Q: What does LDA give for Mn3 Ni4 Pd1 (Cmmm, orthorhombic) (remark: doubtful: it includes the strain energy of another functional's geometry)?
A: The heat of formation is 0.15 eV per atom.